Simulation summary

Calculations on AuNi₃Sn₃ (Cm, #8) with r2SCAN meta-GGA yield a shortest nearest-neighbor distance of 2.534 Å.

Calculations on AuAlS₂ (C2/c, #15) with HSE06 hybrid DFT yield a shortest nearest-neighbor distance of 2.328 Å.

With HSE06 hybrid DFT, we obtain for CuCdGaS₃ (Cm, #8) a shortest nearest-neighbor distance of 2.244 Å.

With HSE06 hybrid DFT, we obtain for Rb₂P₂MnS₆ (P2₁/c, #14) a shortest nearest-neighbor distance of 2.015 Å.

With r2SCAN meta-GGA, we obtain for Ca₃Pd₄Sn₂ (C2/m, #12) a shortest nearest-neighbor distance of 2.672 Å.

With r2SCAN meta-GGA, we obtain for Sc₅AsTe₅ (C2/m, #12) a shortest nearest-neighbor distance of 2.697 Å.

Calculations on NbWGe₄ (C2/m, #12) with DFT (PBEsol) yield a shortest nearest-neighbor distance of 2.706 Å.

With r2SCAN meta-GGA, we obtain for Ag₃Cu₄ (Cm, #8) a shortest nearest-neighbor distance of 2.469 Å.